Nb2MoRu4Ag [No. 123] by GGA-PBEsol -> min. optical phonon freq. at Γ (imag. as negative) 111.8 cm-1